According to HSE06 hybrid DFT, La on Si's site near the interface of amorphous La2O3 on amorphous SiO2 (2.7 Å into the amorphous SiO2 from interface 1, at a site bonded to 4 O) (remark: one site in one model) has a net spin moment (charge state -1) of 0.00 μB, a length of the La atom's shortest bond, to O (charge state -1) of 2.102 Å and an intrinsic atomic orbital (IAO) charge of the La atom (charge state -1) of 1.20 e.

According to HSE06 hybrid DFT, a Ge dangling bond (backed by two Ge and one Si) with B in place of the Ge near the interface of SiO2 on relaxed Si0.25Ge0.75(001) (0.5 Å deep in Si0.25Ge0.75, measured from interface 2) (remark: one site in one model) has a net spin moment (charge state 0) of 0.00 μB, a length of the B atom's shortest bond, to Si (charge state 0) of 2.005 Å and an intrinsic atomic orbital (IAO) charge of the B atom (charge state 0) of -0.39 e.